DFT results

Compound & Space group & Method & Result \\
\hline
K2Ni3S4 & Fddd & HSE06 & computed lowest direct bandgap 2.44 eV \\
Sr4NiHg & F-43m & r2SCAN & magnetic moment per atom 0.09 μ_B/atom \\